DFT results

r2SCAN+rVV10 predicts that a monoclinic BiICl2(001) slab (space group C2/m) (against: InP) has a semilocal ionization energy of 7.05 eV and an electron affinity Eea calculated with a semilocal XC functional of 4.20 eV.

r2SCAN+rVV10 predicts that a TlSe-type TlInS2(110) slab has a semilocal ionization energy of 4.61 eV and an electron affinity Eea calculated with a semilocal XC functional of 3.47 eV.

r2SCAN+rVV10 predicts that the (11-1) surface of Li5TcO6 (space group C2/m) has a semilocal ionization energy of 6.41 eV and an electron affinity Eea calculated with a semilocal XC functional of 4.72 eV.

r2SCAN+rVV10 predicts that a tetragonal Li2BaTiS4(100) slab (space group I-42m) has a semilocal ionization energy of 6.72 eV and an electron affinity Eea calculated with a semilocal XC functional of 4.33 eV.

r2SCAN+rVV10 predicts that a rock-salt TlCl(100) slab has a semilocal ionization energy of 5.28 eV and an electron affinity Eea calculated with a semilocal XC functional of 2.77 eV.

r2SCAN+rVV10 gives the (101) surface of SnGe2O6 (space group P42/mnm) a semilocal ionization energy of 8.10 eV and an electron affinity Eea calculated with a semilocal XC functional of 6.00 eV.

r2SCAN+rVV10 gives a tetragonal MgGa2Se4(100) slab (space group I-4) a semilocal ionization energy of 6.97 eV and an electron affinity Eea calculated with a semilocal XC functional of 4.47 eV.

r2SCAN+rVV10 gives a monoclinic TlCuO(010) slab (space group C2/m) a semilocal ionization energy of 3.49 eV and an electron affinity Eea calculated with a semilocal XC functional of 3.19 eV.